With r2SCAN, we obtain for intermetallic TaFe₂Ru [F4̄3m] a plasma energy of 2.73 eV, a square root of the mean-square Fermi velocity of 3.58 ×10⁵ m/s, a λ × ρ0 of 27.6 ×10⁻¹⁶ Ω m² and a spin polarisation of the current of 32 %. With r2SCAN+rVV10, we obtain for scandium zirconium telluride (ScZrTe₄) [P2/m] a ⟨V_Bader⟩(Sc) of 11.5 Å3, a ⟨V_Bader⟩(Zr) of 15.0 Å3 and a ⟨V_Bader⟩(Te) of 39.2 Å3. With r2SCAN+rVV10, we obtain for CsSrPSe4 [P21/m] a distance between the nearest phosphorus and selenium atoms of 2.19 Å, a distance between the nearest strontium and selenium atoms of 3.11 Å and a distance between the nearest cesium and selenium atoms of 3.62 Å. Calculations on calcium zinc germanide (Ca₂Zn₂Ge) [C2/m] with r2SCAN yield a plasma energy of 2.79 eV, a square root of the mean-square Fermi velocity of 4.80 ×10⁵ m/s, a λ × ρ0 of 32.0 ×10⁻¹⁶ Ω m², a minimum plasma frequency of 1.88 eV, a highest plasma frequency ωp in any direction of 3.54 eV and a product of resistivity and electron mean free path along the most favourable axis of 20.7 ×10⁻¹⁶ Ω m². With r2SCAN+rVV10, we obtain for the Mössbauer signal from 155Gd nuclei in GdScH₂Br₄ [P6̄m2] a Gd Mössbauer isomer shift with respect to a source in SmPd₃ of 0.56 mm/s, a quadrupole coupling eQV_zz at the Gd site of 4.00 mm/s, a Vzz(Gd) of 9.08 ×10²¹ V/m² and a Gd quadrupolar asymmetry parameter ηQ of 0.00. With r2SCAN, we obtain for intermetallic La₅RhAu₂ [Pbam] a Vzz(Rh) of -4.27 ×10²¹ V/m² and a Rh quadrupolar asymmetry parameter ηQ of 0.51. With r2SCAN, we obtain for intermetallic Y₂IrAl₈ [P4/mmm] a reflectivity (450 nm) of 59 %, a reflectivity (550 nm) of 54 %, a reflectivity (633 nm) of 56 % and a reflectivity (650 nm) of 56 %. Calculations on strontium calcium antimonide (Sr₅CaSb₄) [C2/m] with r2SCAN+rVV10 yield an elastic constant C11 of 38.0 GPa, an elastic constant C12 of 29.7 GPa, an elastic constant C13 of 7.8 GPa, an elastic constant C22 of 61.2 GPa, an elastic constant C23 of 19.4 GPa and an elastic constant C33 of 80.6 GPa.